At the rev-vdW-DF2 level, Al(CH3CH(CH2)CH3)(iPr-amd) adsorbed on Al-terminated Ni2Al3(10-11) (iPr-amd: N,N'-diisopropylacetamidinate) shows a shortest Al(adsorbate)–Al(surface) bond length of 2.55 Å, a minimum adsorbate–surface C–Al distance of 2.07 Å, a minimum adsorbate–surface N–Al distance of 2.01 Å, a d_max(Al-C) within the adsorbate of 2.51 Å, a longest C-C bond length in the adsorbate of 1.54 Å and an adsorbate Al–N bond length of 1.98 Å. At the rev-vdW-DF2 level, Al(dmap) adsorbed on Al-terminated NiAl(100) (dmap: 1-dimethylamino-2-propoxide) shows a shortest Al(adsorbate)–Al(surface) bond length of 2.58 Å, a minimum adsorbate–surface O–Al distance of 1.89 Å, a longest C-C bond length in the adsorbate of 1.53 Å, an adsorbate Al–O bond length of 1.91 Å, an adsorbate C–O bond length of 1.44 Å and an adsorbate Al–N bond length of 2.08 Å. At the rev-vdW-DF2 level, AlF2I adsorbed on Al-terminated D023-ZrAl3(110) shows a shortest Al(adsorbate)–Al(surface) bond length of 2.77 Å, a minimum adsorbate–surface Al–Zr distance of 2.81 Å, a minimum adsorbate–surface F–Al distance of 1.90 Å, a d_max(Al-F) within the adsorbate of 1.84 Å and an adsorbate Al–I bond length of 2.58 Å. According to rev-vdW-DF2, AlI(ads) on Al₃Ta(110) with Al termination and a precoverage of 17.2 Al/nm² (1.4 nm² cell) has a shortest Al(adsorbate)–Al(surface) bond length of 2.69 Å and an adsorbate Al–I bond length of 2.53 Å. At the rev-vdW-DF2 level, AlH(CH3)2 adsorbed on Al-terminated RuAl(100) precovered with 2.5 Me-amd per nm² (1.61 nm² cell, Me-amd: N,N'-dimethylacetamidinate) shows a shortest Al(adsorbate)–Al(surface) bond length of 2.59 Å, a minimum adsorbate–surface Al–Ru distance of 2.61 Å, a minimum adsorbate–surface C–Al distance of 2.38 Å, a minimum adsorbate–surface H–Al distance of 1.76 Å, a d_max(Al-C) within the adsorbate of 2.09 Å and an adsorbate Al–H bond length of 1.77 Å. According to rev-vdW-DF2, Al(CH3CH(CH2)CH3) adsorbed on Al/Cu-terminated η2-CuAl(001) (axes b < c < a) has a shortest Al(adsorbate)–Al(surface) bond length of 2.64 Å, a minimum adsorbate–surface Al–Cu distance of 2.72 Å, an adsorbate Al–C bond length of 2.01 Å and a longest C-C bond length in the adsorbate of 1.54 Å.